DFT results

Formula, System, Functional, Entropy change from the isolated reactants at 298 K and 1 bar [J/(mol K)], Bond length d_Pt–Cl of the additional bond between the two reacting species [Å], Mayer bond order of the extra platinum–chlorine bond connecting the two reactant fragments, sum of Hirshfeld charges on the atoms of the first reactant [e]
oxidative-addition intermediate for Pt(CH3)2(g) + SiHCl3(g) → PtH(SiCl3)(CH3)2(g), "singlet state, after bond formation but before bond cleavage", ωB97X-D3(BJ), -164.7, 2.65, 0.20, 0.00